When substitutional Cl on the O site in amorphous In-Zn-O (In:Zn = 1:1) (O site, d(In–O) = 2.08, 2.12, 2.15 Å in the defect-free cell) is calculated with HSE06 (remark: a learned potential made the glass; not checked against measurements; one site in one model; may include the glass's own relaxation; includes a lasting rearrangement of the glass), the transition level below conduction band (+1/-1) is -0.57 eV. We ran HSE06 on substitutional N on the O site in amorphous Ga-Zn-O (Ga:Zn = 5:1) (O site, d(Ga–O) = 1.81, 1.87, 1.96 Å in the defect-free cell) (remark: a learned potential made the glass; not checked against measurements, and a related check on crystals missed; the RPA puts such levels lower in energy; one site in one model) and found that its transition level below conduction band (+1/-1) is 1.64 eV.